Calculated properties

crystal; space group; theory; remark; formation energy [eV per atom]
FeAgCu2; I-4m2; LDA; -; 0.31
LuY5Bi6; C2/m; AM05; doubtful: it includes the strain energy of another functional's geometry; -0.90
CsRbLa2O4; P-6m2; r²SCAN; -; -2.87
Ba3NdZn4; P4/mmm; GGA-PBEsol; -; -0.16